P on Si's site next to interstitial N in 4H-SiC in P63mc (4H polytype, charge +1, spin 1/2, on the quasi-cubic site of Si, about C1 symmetry, nucleus: C with 4 Si at 1.86 to 1.88 Å, 2.83 Å from the atom with the most spin, mean of 2 alike) was studied in DFT-HSE06, where its isotropic ¹³C hyperfine coupling a equals 13.3 MHz, its axial ¹³C hyperfine coupling b (A∥ = a + 2b) equals 2.51 MHz, its net spin on the atom (in its Voronoi cell) equals 0.022 electrons, its net s spin on the atom (in its PAW sphere) equals 0.002 electrons and its net p spin on the atom (in its PAW sphere) equals 0.011 electrons.